DFT results

We ran PET-OMat-S (machine-learned potential) on AuCuSn₂(112̄0) surface (P6̄m2) (10.6 Å slab) and found that its surface formation energy is 0.67 J/m2.
When an indium substitutional on germanium in a sheet of SnGeSe₄ (doped with 25% indium) is calculated with PBE+D3, the E_vac − EF is 5.90 eV.
When the (0001) surface plane of quartz (SiO₂) (P3₂21) (5.5 Å slab) is calculated with RPBE (remark: doubtful: it includes the strain energy of another functional's geometry), the surface formation energy is 2.15 J/m2. In experiments on SiO2 (quartz, P3121), the mean surface energy is 0.78 J/m² (powder).
When TiMoN₂(112̄0) surface (P6̄m2) (5.7 Å slab) is calculated with DFT (PBE), the avg. NN distance rNN is 2.047 Å, the distance between the top and bottom atomic planes of the slab is 4.202 Å and the minimum interatomic distance is 1.984 Å.